{"formula": "Mo", "sg": "Im-3m", "case": "Si-O pair (Si on Mo's site and interstitial O), 108-site supercell, 2.76 Å apart, sharing no host neighbours, O beside 5 Mo", "xc": "r2SCAN", "closest O-Mo contact [Å]": 1.94}